Calculated properties

compound  space group  system  method  remark  surface energy per unit area [J m⁻²]
BaAgZn2(11-20) surface  R-3m, No. 166  6.7 Å thick film  HISS+SOC  doubtful: it includes the strain energy of another functional's geometry  0.7